When one impact of a neutral 35 eV Ar atom on surface obtained by adding 13.5 F atoms per nm² to pristine Si(100) with tilted dimers in p(2×2) order (θ = 0°, aim point 0.1 Å from the topmost Si atom, impact parameters 1.30 Å to F at 0.8 Å above the top and 1.50 Å to F at 0.6 Å above the top, T = 0 K, depth positive below the host's topmost atom and negative above) is calculated with r2SCAN molecular dynamics (remark: one trajectory, not a mean), the kinetic energy of the slab (at 1 fs) is 0.00 eV, the kinetic energy of the slab (at 6 fs) is 0.00 eV, the kinetic energy of the slab (at 11 fs) is 0.04 eV, the kinetic energy of the slab (at 16.4 fs) is 1.22 eV, the kinetic energy of the slab (at 21.8 fs) is 9.84 eV and the kinetic energy of the slab (at 27.8 fs) is 20.60 eV.